Simulation summary

## polar orthorhombic HfO₂ doped with 3.12% Mg (cation-site basis) with both compensating (1.56%) and uncompensated (3.12%) vacancies on the O sites, stress-free, one quasi-random Hf31MgO61 cell, single domain, axis 1 the long one and 3 along the polarization as counted from fluorite
LDA results
remark: not checked against measurements
piezoelectric coefficient e33: -1.60 C/m²
piezoelectric coefficient e31: -1.08 C/m²
piezoelectric coefficient e32: -1.28 C/m²
piezoelectric coefficient e15: -0.14 C/m²
piezoelectric coefficient e24: 0.67 C/m²